DFT results

a-InGaO (In:Ga = 3:1), O atom (neighbours Ga at 1.84 Å (which has 4 O), In at 2.11 Å (5 O), In at 2.21 Å (6 O); 2.57 Å from the defect) at an O vacancy (charge 0; the missing O was bonded to 2 In and 2 Ga; nearest metals Ga at 1.8 Å, In at 1.9 Å, Ga at 2.2 Å, In at 2.7 Å and Ga at 3.3 Å); LAK on r²SCAN geometries (remark: such values missed their lab check; a learned potential made the glass; it may ionize in a larger cell); electric quadrupole coupling constant C_Q of the O-17 nucleus 4.94 MHz; quadrupolar asymmetry parameter ηQ 0.15
dissociative (e,2e) reaction of gas-phase ReS yielding Re⁺ and atomic S; PBE0-D3(BJ)//ωB97X-D3(BJ) (remark: not checked against measurements; a ground state's spin is unsure); 0 K thermochemical limit for the reaction 11.62 eV
hydrogen-terminated germanium (100)-(2×1) with one hydrogen atom at each end of every dimer, gain peak (mostly the rock of CH3 bonded to N) in the infrared difference spectrum (after less before, reacting groups only, field normal to the surface, 20 cm-1 line width) of the step Ge-H* + Hf(NEtMe)4 → Ge-Hf(NEtMe)3* + HNEtMe, 1.3 nm² surface cell; r²SCAN+rVV10 (remark: not checked against measurements; this method's intensities are noisy on Si and Ge, and weak ones by twofold or more; the product may have lower forms); infrared intensity per cell of a single line as high as the gain peak 12 km/mol
Cl solute at the CSL-matched Mo(110)‖Ti(0001) interface, lowest-energy interstitial site, 1 solute atom per 1.05 nm², 15:14 surface-cell match, 0.4° rotation, Ti strains of 1.4% and -0.6%; DFT (r2SCAN) (remark: not checked against measurements; an idealized interface, with no sites tried inside the Ti; the partner has distorted; an atom of the other material was displaced); solute binding energy relative to a substitutional site in bulk Mo, negative if bound -4.40 eV
zinc-blende BP (F-43m), Ti on B's site; hybrid DFT (HSE06) (remark: this method missed its lab check on levels); luminescence band width at room temperature for capture of a hole by the defect with charge 0 0.28 eV
hydrogenated amorphous silicon carbonitride (SiCN:H) with 39% H (modelled as Si36N22C28H54), reaction Si-CH3 + H2O → Si-OH + CH4 of one molecule with one Si-CH3 bond, at one 1.86 Å bond picked as typical, with the attacked Si bonded to 2 N and 2 C, and the leaving C to 3 H and 1 Si at angles of 110°, 110° and 113° to the bond; r²SCAN+rVV10 (remark: this method missed its lab check on reaction energies; the glass is a bond-switching model); net reaction energy (zero at infinitely separated molecule and glass, byproduct evolved as free gas, exothermic negative) -1.20 eV
oxidation of the Ge–Si linkage in the SiGe model compound Ge(OH)2F–SiH3 with AcOOH in H2O, with 3 extra water molecules treated explicitly, 1 mol L⁻¹ etchant, oxidation via a multistep mechanism; LC-ωPBE-D3(BJ)/SMD//B3LYP-D4 (remark: this method missed its lab check); complexation free energy at 25 °C (reactant complex minus separated reactants) 20.3 kJ/mol; Gibbs energy of the addition intermediate at 25 °C measured from the isolated reactants 43.0 kJ/mol; TS2 free energy at 25 °C referenced to infinitely separated reactants (Si-O bond making, Ge-Si and O-O bond breaking, H transfer) 78.1 kJ/mol; ΔG of the product complex vs. separated reactants (25 °C) -420.7 kJ/mol
InGaZnO4 in a low-density amorphous state at 4.75 g/cm³, In atom (neighbours O at 2.03, 2.07, 2.12, 2.19 and 2.27 Å; nearest metal Zn at 2.98 Å; 4.43 Å from the defect) at interstitial H (charge 0; as H on metal; nearest metals Zn at 1.6 Å, Ga at 3.5 Å, Ga at 4.1 Å, Ga at 4.2 Å and In at 4.4 Å); DFT (r2SCAN) (remark: a learned potential made the glass; this form is never the stable one in HSE06); s contribution to the local spin moment in the PAW sphere -0.003 electrons; l = 1 projected spin population in the atom's PAW augmentation sphere -0.001 electrons; d-projected spin population within the atomic PAW sphere 0.002 electrons
the gas-phase dissociation ReCl4 → ReCl3 + Cl; B2GP-PLYP-D3(BJ)//ωB97X-D3(BJ) (remark: not checked against measurements); 0 K bond dissociation energy 3.33 eV
a-GaZnO (Ga:Zn = 1:1), 13 non-hydroxyl O atoms (those within 4 Å of the defect) at interstitial H (charge -1; as a hydroxyl; nearest metals Ga at 2.4 Å, Zn at 2.4 Å, Ga at 2.7 Å, Ga at 2.8 Å and Ga at 2.8 Å); DFT (r2SCAN) (remark: not checked against measurements; a learned potential made the glass; metals trap two of the electrons, and in HSE06 such forms are almost never as stable as charge +1; includes a lasting rearrangement of the glass; without the cell's charged background, about 0.2 eV higher per unit of positive charge); site-averaged initial-state O 1s CLBE shift relative to the same sites without the defect -0.01 eV
a-InZnO (In:Zn = 1:1), O atom (bonded to 3 In and 1 Zn; 3.52 Å from the defect) at an O vacancy (charge +2; the missing O was bonded to 4 In; nearest metals In at 2.1 Å, In at 2.3 Å, In at 2.3 Å, In at 2.6 Å and Zn at 3.0 Å); DFT (r2SCAN) (remark: such values missed their lab check; a learned potential made the glass); electric quadrupole coupling constant C_Q of the O-17 nucleus -2.55 MHz; quadrupolar asymmetry parameter ηQ 0.53
reaction Ru(dmbd)(CO)3* → Ru(dmbd)(CO)2* + CO* on Ru(0001), dmbd: 2,3-dimethylbutadiene; harmonic transition-state theory on optB88-vdW//rev-vdW-DF2 (remark: the same calculation in rev-vdW-DF2 missed its lab check on barriers; a ligand is bound by another atom than usual); log10(k1/s⁻¹), forward step, T = 200 °C 9.4; log10(k1/s⁻¹), forward step, T = 300 °C 10.0; log10(k1/s⁻¹), forward step, T = 400 °C 10.4
one Na atom on free-standing monolayer 1H-WSe2 with two neighbouring empty Se columns, where it lands; r²SCAN+rVV10 (remark: this method missed its lab check); out-of-plane distance from the center plane of the sheet 2.83 Å
amorphous Al2O3/amorphous InGaZnO4 heterostructure, O atom (bonded to 3 Al at 1.74 to 1.90 Å; 2.5 Å from the defect's centre; 5.1 Å into the amorphous Al2O3 from the interface) at an O vacancy (charge 0; 5.1 Å into the amorphous Al2O3 from the interface) in a stack; hybrid DFT (HSE06) (remark: one small model of the interface); IAO partial charge on O in the ground state -0.90 e
H2O2-mediated oxidation of the Si–Si bond of SiH(GeH3)(SiH3)-SiH3 (a molecular model of SiGe) in water, with 3 extra water molecules treated explicitly, 1 mol L⁻¹ etchant, oxidation via a multistep mechanism; ωB97M-V/C-PCM//B3LYP-D4 (remark: this method missed its lab check); complexation free energy at 25 °C (reactant complex minus separated reactants) 40.1 kJ/mol; Gibbs free energy of the first transition state (Si-O bond formation and 2 H transfers) relative to the separated reactants at 25 °C 117.1 kJ/mol; free energy ΔG_int at 25 °C of the reaction intermediate prior to bond scission relative to the free reactants 116.8 kJ/mol; Gibbs free energy of TS2 (Si–O formation, Si–Si and O–O cleavage, H transfer) relative to the separated reactants at 25 °C 144.7 kJ/mol; ΔG of the product complex vs. separated reactants (25 °C) -442.9 kJ/mol
polar orthorhombic (Pca21) ZrO2 with Te on 12.5% of the cation sites, stress-free, one quasi-random Zr28Te4O64 cell, single domain, axis 1 the long one and 3 along the polarization as counted from fluorite; r²SCAN+rVV10 (remark: not checked against measurements); stress-form piezoelectric constant (e33) -0.86 C/m²; stress-form piezoelectric constant (e31) -1.55 C/m²; stress-form piezoelectric constant (e32) -1.20 C/m²; stress-form piezoelectric constant (e15) -0.48 C/m²; stress-form piezoelectric constant (e24) 0.76 C/m²
hexagonal La2O3 (P-3m1), interstitial Ag; r²SCAN with HSE06 band edges (remark: a lower state may be missing; less sure for a partly filled d or f shell; r2SCAN misplaces the host's 4f levels; the host's gap may be too narrow); triple donor level (3+/2+) above Ev 0.79 eV; triple donor level (3+/2+) below Ec 4.50 eV; double donor level (2+/+) above Ev 1.03 eV; double donor level (2+/+) below Ec 4.25 eV; transition level (+/−) above Ev 4.01 eV; transition level (+/−) below Ec 1.28 eV
gas-phase dissociative ionization e⁻ + ZnMe(hmds) → ZnMe⁺ + hmds + 2 e⁻, hmds: bis(trimethylsilyl)amido; B2GP-PLYP-D3(BJ)//ωB97X-D3(BJ) (remark: not checked against measurements); 0 K thermochemical limit for the reaction 11.41 eV
C at the Ta-terminated Cu(111)/B1-TaN(111) coincidence interface, one impurity atom per 0.72 nm², near-coincidence match of 13:9 surface cells, in-plane rotation 13.9°, misfit accommodated by straining TaN -2.3% and -2.3%; DFT (r2SCAN) (remark: not checked against measurements; an idealized interface, with no sites tried inside the TaN; the partner has distorted; the conductor would break within itself first); E_seg,FS (interstitial site in bulk Cu, solute on the TaN fracture surface, negative if favourable) -3.45 eV
the gas-phase ligand exchange Si(CH3)4 + Si2H6 → SiH(CH3)3 + CH3SiH2SiH3; ωB97M-V//ωB97X-D3(BJ) (remark: not checked against measurements); enthalpy of reaction at 298 K 7.7 kJ/mol; Gibbs free energy change for the reaction at 100 °C and 1 bar -2.9 kJ/mol; Gibbs free energy change for the reaction at 200 °C and 1 bar -5.4 kJ/mol; Gibbs free energy change for the reaction at 300 °C and 1 bar -7.9 kJ/mol; Gibbs free energy change for the reaction at 400 °C and 1 bar -10.3 kJ/mol
clean (001) surface of C54-TiSi2, reaction Hf(NMe2)4 → C8H23HfN4* + H* (by C-H scission; Hf(NMe2)4 = tetrakis(dimethylamido)hafnium) at a full inhibitor layer of butanal (bound by butanal → C4H7O* + H*; 3.8 per nm²), less one molecule per cell,, surface cell area 1.57 nm²; r²SCAN+rVV10 (remark: the inhibitors move aside, over an unknown barrier; the slab has a lower form); transition-state C–H distance (reacting atoms) 1.94 Å; transition-state H–Ti distance (reacting atoms) 1.94 Å; transition-state C–Si distance (reacting atoms) 3.28 Å
M-phase (P21/c) ZrO2 (011) film with 8 layers of metal ions and vacuum on both sides, 2 O per face in a 38 Å² surface unit cell, each replaced with 2 F; r²SCAN+rVV10 (remark: not checked against measurements); percentage change from bulk in the separation of cation layers 1 and 2 (labelled from the surface inwards, mean of upper and lower faces) 2.8 %; percentage change from bulk in the separation of cation layers 2 and 3 (labelled from the surface inwards, mean of upper and lower faces) -1.1 %; percentage change from bulk in the separation of cation layers 3 and 4 (labelled from the surface inwards, mean of upper and lower faces) 2.1 %; percentage change from bulk in the separation of cation layers 4 and 5 (labelled from the surface inwards, mean of upper and lower faces) -0.5 %
Pt2Si (I4/mmm), silicon-on-platinum-site plus platinum monovacancy pair; DFT (PBEsol) (remark: the same calculation in r2SCAN missed its lab check on diffusion in compounds; a lower path may exist); migration barrier in the basal plane 0.89 eV; Q⊥c (formation plus migration), stoichiometric crystal at 300 °C 4.53 eV; migration energy Em (∥ c) 1.20 eV; Q∥c (formation plus migration), stoichiometric crystal at 300 °C 4.85 eV
amorphous SiO2 with 4.1×10¹⁴ OH/cm², reaction [C4H7O2]* + Hf(NMe2)4 → NMe2* + [C4H7O2]Hf(NMe2)3 (Hf(NMe2)4 = tetrakis(dimethylamido)hafnium) at a full inhibitor layer of butanoic acid (bound by nPrCOOH + OH* → C4H7O2* + H2O; 3.4 per nm²), less one molecule per cell,, surface cell area 1.45 nm²; r²SCAN+rVV10 (remark: not checked against measurements; a higher saddle may lie on the way; an unconfirmed saddle; one patch of a glass that a learned potential made; the slab has a lower form); ΔE‡ relative to the separated reactants 0.18 eV; energy barrier with respect to the adsorbed state 1.21 eV